crystal; space group; case; functional; remark; result
gas-phase dissociative electron attachment e⁻ + BMe2(tBu) → BMe2⁻ + tBu; -; -; ωB97M-V//ωB97X-D3(BJ); not checked against measurements; 0 K thermochemical threshold energy 3.97 eV
reaction Ru(CH3)Cp(CO)2* → Ru(CH3)Cp(CO)* + CO* on Ru(0001) precovered with 6.3 CH3 per nm²; -; 1.59 nm² cell; harmonic transition-state theory on optB88-vdW//rev-vdW-DF2; "the same calculation in rev-vdW-DF2 missed its lab check on clean surfaces' barriers; the layer rearranges into a higher form than its reference, and a lower one may exist; the search may have missed a lower arrangement of the layer; any barrier to entering the layer is left out; may be too fast, as any rise to the separated fragments isn't counted"; base-10 logarithm of the reaction probability per incident gas molecule at 300 °C, if not blocked by the layer 0.0
adsorbed SiH3Cl on the Si-terminated (111) surface of C54-phase TiSi2 at a CH3CH(CH3)O precoverage of 4.4 nm⁻²; -; 1.36 nm² cell; rev-vdW-DF2; "this method missed its lab check on clean surfaces; the surface itself rearranges; the layer rearranges into a lower form than its reference; an adsorbed state may be short-lived; a pose with a barely broken bond is lower; the search may have missed a lower arrangement of the layer"; change in adsorbate binding energy from the clean surface (positive = weakened, negative = strengthened) 0.06 eV
reaction Si2H6* → 2 SiH3* on Ni/Si-terminated NiSi(010) (axes b < a < c); -; -; rev-vdW-DF2; "not checked against measurements; an adsorbate has partly split; a pose with a barely broken bond is lower"; energy of reaction with all species adsorbed separately -0.31 eV
thermal ALD of RuAl on Al-terminated RuAl(100) from Ru(C6H6)(chd), then Al(C2H5)3; -; doses: 10 Pa for 2 s then 100 Pa for 10 s, with 5 s purges, chd: 1,3-cyclohexadiene; a mean-field microkinetic model on r2SCAN+rVV10//rev-vdW-DF2 (worse than guessing on published processes); "this model missed its lab check; growth from the precursor alone may be false; the model has no sink for the precursor's carbon, so any that stays limits growth; the cycles deposit an excess of the co-reactant's metal; the co-reactant alone keeps depositing its own metal; not yet steady"; "net Al deposition per ALD cycle at 200 °C 7.5 atoms/nm²; net Ru deposition per ALD cycle at 200 °C 0.00 atoms/nm²"
amorphous InGaZnO4 with 6.9 OH per nm²; -; "band of the antisymmetric Zn-O stretch of O bonded to Al and two Zn (mixed with the skeletal bend at Al bonded to two Cl and two O; one mode per cell) at the reacting site before the step O-H* + O-AlCl2* → (O)2AlCl* + HCl (earlier: AlCl3 monomer binds at O-H and loses Cl as HCl), 1.2 nm² cell"; rev-vdW-DF2; "such values missed their lab check in r2SCAN+rVV10; one small patch, and a learned potential made the glass; other bonds also changed, which the equation doesn't show"; harmonic frequency 457 1/cm
gaseous PtMe2(PMe3); -; name: dimethyl(trimethylphosphine)platinum; ωB97M-V//ωB97X-D3(BJ); not checked against measurements; "vertical IE 7.66 eV; ionization energy (adiabatic) 7.12 eV; vertical electron affinity 0.06 eV; EA_ad 0.37 eV; anion VDE 0.64 eV"
amorphous In-Ga-Zn-O (In:Ga:Zn = 1:2:1); -; "O atom (bonded to 2 In and 2 Ga; 3.37 Å from the defect) at interstitial H (charge +1; as a hydroxyl; nearest metals Zn at 2.2 Å, Zn at 2.6 Å, Ga at 2.7 Å, Ga at 2.8 Å and In at 2.9 Å)"; r2SCAN; "such values missed their lab check; a learned potential made the glass"; "C_Q (e²qQ/h) of ¹⁷O -2.68 MHz; EFG asymmetry parameter η 0.52"
monoclinic zirconia; No. 14; iridium-on-zirconium substitution (Ir(Zr)), charge +3, spin 2, about C1 symmetry, nucleus: Zr with 7 O at 2.04 to 2.26 Å, 3.23 Å from the atom with the most spin; DD-PBE0 on HSE06 geometries; -; local spin population from Voronoi analysis 0.000 electrons
Mo(110) surface with a 1/2 ML (2×1) oxygen overlayer in threefold sites; -; reacted Zr(NEtMe)4 (split into C9H24N3Zr (on Mo and O) and C3H8N (on Mo)), coverage 0.55 per nm²; r2SCAN on r2SCAN+rVV10 geometries; other products may be lower; work function Φ of the adsorbate/substrate system 3.81 eV
aluminum nitride; -; complex of a titanium-on-aluminum substitution and a lithium-on-aluminum substitution (Ti(Al)–Li(Al)), charge -2, spin 1/2, about Cs symmetry, nucleus: Ti with 4 N at 1.86 to 2.16 Å, part of the defect and with the most spin; HSE06; "transition-metal guests' couplings missed their lab check; much of the isotropic part may be the PAW potential's error; the orbital term is left out, and may be large"; ⁴⁷Ti Fermi contact term a_iso 42.6 MHz
amorphous Ga-Zn-O with Ga:Zn = 1:5; -; "O atom (bonded to 4 Zn; 3.00 Å from the defect) at an O vacancy (charge 0; the missing O was bonded to 1 Ga and 2 Zn; nearest metals Ga at 1.5 Å, Zn at 1.5 Å, Zn at 2.2 Å, Zn at 3.2 Å and Zn at 3.6 Å)"; r2SCAN; "not checked against measurements; a learned potential made the glass; with the core hole its sign may differ"; "initial-state ΔBE(O 1s) vs. the O mean in the defect-free film -0.01 eV; O 1s binding energy shift without final-state effects, relative to the same atom in the absence of the defect 0.12 eV"
La2Si2O7 glass; -; reaction La-O + CH3OH → La-OCH3 + H-O of one molecule with one La-O bond, at one 2.36 Å bond picked for a low transition state, with the attacked La bonded to 6 O, and the leaving O to 1 Si and 2 La at angles of 101° and 165° to the bond; r2SCAN on r2SCAN+rVV10 geometries; "barely checked against measurements; a learned potential made the glass; other bonds change too; probably about 0.2 eV too low, to judge by coupled cluster on molecules; the search is unsure in glasses with a metal"; "E(TS) − E(free molecule) − E(empty glass) -0.11 eV; activation energy relative to the molecule's lowest-energy state next to the bond 0.43 eV"
hexagonal vanadium nitride; No. 187; vacancy-mediated migration of silicon, on V's site, paired with a vacancy of V; RPBE on r2SCAN geometries; "not checked against measurements; a structure wasn't relaxed in its final electronic state; activation energies built on it missed their lab check"; "migration energy in the (001) plane 2.69 eV; upper-bound activation energy for migration in three dimensions 3.15 eV; highest transition-state energy among the impurity hops, referenced to the ground-state impurity–vacancy complex 0.82 eV"
hydroxylated (0001) surface of wurtzite ZnO with 5.6 bridging OH groups per nm²; -; "surface O atom (bonded to 2 H and Zn; donating 2 H bonds to O; 0.5 Å above the adsorbate-free surface's top heavy atom) beside reacted SiHMe3 (split into C3H9Si (on O) and H (on Zn)), coverage 0.92 per nm²"; PBEsol ΔSCF on r2SCAN+rVV10 geometries; "its lab check passed, but had no case like this; the slab has an unscreened polarization field; the slab's own field lowers the top's lines by roughly 0.2 eV against the substrate's; other products may be lower"; "O 1s BE (vs. E_vac of the adsorbate-free surface, one-point calibration to experiment) 536.09 eV; ΔEB(O 1s) relative to the substrate line 2.56 eV"
amorphous In-Zn oxide (In:Zn = 2:1); -; "O atom (bonded to 3 In; 2.56 Å from the defect) at an O vacancy holding one H (charge +1; as H on metal; the missing O was bonded to 4 In and 1 Zn; nearest metals Zn at 2.1 Å, In at 2.3 Å, In at 2.3 Å, In at 2.5 Å and In at 2.7 Å)"; r2SCAN; "such values missed their lab check; a learned potential made the glass"; "C_Q (e²qQ/h) of ¹⁷O 5.39 MHz; EFG asymmetry parameter η 0.25"
Mg_4 cluster supported on a MoSe2 monolayer; -; unreacted with the surface; PBEsol; "the same calculation in r2SCAN+rVV10 missed its lab check; a larger cell may hold a lower, longer shape"; heaped or upright minus flat-lying energy difference 0.14 eV
amorphous Ga-Zn-O with Ga:Zn = 1:1; -; O atom (bonded to 1 Ga and 2 Zn at 1.82 to 1.91 Å) (the lower in coupling of 2 such), defect-free, quenched sample 7; LAK on r2SCAN geometries; "such values missed their lab check; a learned potential made the glass; the sign means little, as η is near 1"; C_Q (e²qQ/h) of ¹⁷O -4.88 MHz
dissociation of adsorbed SiF2CH3 into adsorbed SiFCH3 and F on Mo/Si-terminated tetragonal MoSi2(110); -; -; rev-vdW-DF2; not checked against measurements; energy of reaction with all species adsorbed separately 0.53 eV
corundum (alumina); -; complex of a lanthanum-on-aluminum substitution and a lanthanum-on-aluminum substitution (La(Al)–La(Al)), charge -1, spin 1/2, about C1 symmetry, nucleus: La with 9 O at 2.17 to 3.02 Å, part of the defect, 3.29 Å from the atom with the most spin; r2SCAN on HSE06 geometries; -; local spin population from Voronoi analysis 0.273 electrons
a single Cr adatom on Pt(100); -; -; transition-state theory on PBEsol with r2SCAN+rVV10's prefactor; the same calculation in r2SCAN+rVV10 missed its lab check on barriers; "hopping rate per path in the easiest direction at 25 °C 4.2e-06 s⁻¹; hopping rate per path in the easiest direction at 100 °C 0.017 s⁻¹; hopping rate per path in the easiest direction at 250 °C 230 s⁻¹; hopping rate per path in the easiest direction at 400 °C 44000 s⁻¹"
F dopant at the O site of amorphous In-Ga-O with cation ratio In:Ga = 1:1; -; mean over sites, Fermi level at the conduction band minimum, against ½F2 and ½O2; DD-PBE0; "a learned potential made the glass; not checked against measurements; some sites trap no further electrons"; charged-state formation energy (q = +1) -0.37 eV
Al-on-Si substitution near the SiO2/polar Al0.25Ga0.75N interfaces; -; 1.3 Å into the amorphous SiO2 from interface 2, the N face, (000-1), of Al0.25Ga0.75N against SiO2, at a site bonded to 1 N + 3 O; HISS; "one site in one model; the same calculation in HSE06 missed its lab check"; thermodynamic charge transition level ε(0/-1) referenced to the Al0.25Ga0.75N valence band maximum 1.01 eV
interstitial O near the interface of SiO2 on 4H-SiC(1-100); -; 0.1 Å into the amorphous SiO2 from interface 2, bonded to 1 C + 2 Si at charge +2, bonded to 2 Si at charge -2; HSE06; "one site in one model; its rebonding leaves an atom further out short of a bond; its depth differs with its charge; this method missed its lab check"; "U_eff (q = 0) 2.43 eV; U_eff (q = -1) -1.25 eV"